Simulation summary

With r2SCAN meta-GGA, we obtain for GdAuGe [P-6m2] a K_0 of 95 GPa.